Computed values

When C$_{2}$BiSbO$_{6}$ [R3m] is calculated with MACE-MPA-0+D3(BJ) (machine-learned potential) (remark: doubtful: the cell and its end members may not have kept one structure), the mixing energy relative to CBiO$_{3}$ and CSbO$_{3}$ in the R$\bar{3}$m structure is 4.043 meV atom⁻¹.